First-principles data

| Formula | Case | Functional | Remark | Result |
|---|---|---|---|---|
| β-ZrF4(100) with one added ZrF4 unit | ligand transfer F* + HCl → Cl* + HF, which hands Cl to the added Zr atom (originally bonded to 6 F), 1.54 nm² cell | rev-vdW-DF2//r2SCAN+rVV10 | not checked against measurements | adsorption energy before reaction (negative if bound) -0.47 eV; reaction energy (from the separated reactants to the separated products) 0.38 eV; reaction energy (from the separated reactants to the adsorbed products, before desorption) -0.57 eV; desorption energy of the gaseous product 0.94 eV |
| Pd on Pt's site in free-standing monolayer 1T-PtS2 | - | r2SCAN+rVV10 | - | most stable charge with Fermi level in mid gap 0.00 e |
| amorphous Si3N4 with 4.3 NH2 and 4.3 NH per nm² | reaction Ru(tmm)(CO)3 → Ru(tmm)(CO)2* + CO (Ru(tmm)(CO)3 = tricarbonyl(trimethylenemethane)ruthenium) at a full inhibitor layer of trichloro(propyl)silane (bound by Si(nPr)Cl3 + H* → SiC3H7Cl2* + HCl; 2.6 per nm²), less one molecule per cell,, 1.16 nm² cell, gas at 10 Pa | transition-state theory on HSE06-D3(BJ)//r2SCAN+rVV10 | not checked against measurements; an unconfirmed saddle; its edge-sharing tetrahedra may be unusually reactive; one patch of a glass that a learned potential made; the slab has a lower form; with estimated vibrations | log10 of the net rate per site in s⁻¹, ignoring competing reactions (150 °C) -18.4; log10 of the net rate per site in s⁻¹, ignoring competing reactions (250 °C) -15.0; log10 of the net rate per site in s⁻¹, ignoring competing reactions (350 °C) -12.6 |
| gaseous NbF4(OH2) | name: aquatetrafluoroniobium | ωB97M-V//ωB97X-D3(BJ) | not checked against measurements | adiabatic ionization energy 7.37 eV |